Calculated properties

compound	space group	method	formation energy [eV per atom]
BrCl5Cs3Lu	P1	PBEsol	-2.17